V(Ti)⁰ in TiPd₆Bi (P4/mmm, #123) (simulation box of 32 atoms) was studied in DFT (r2SCAN), where its mean outward shift of the defect site's first shell of neighbours equals 0.016 Å and its largest shift of a host atom equals 0.118 Å.
Within hybrid DFT (HSE06), the (10-10) surface of Sc3Ru2IrAl3 (P-62m) (5.9 Å film) is found to have a calculated band gap of 0.0 eV.
Within PET-OMat-S (machine-learned potential), In(Zn) (next to 12 Zn) in PdZn₇ (Fm3̄m, #225) (site fraction 1/28) is found to have a substitution energy of 0.6 eV.
Within DFT (r2SCAN), Ti₂TaCo₃ (Imma, #74) is found to have a density of states within about 0.4 eV of the Fermi level of 0.771 states/eV per atom.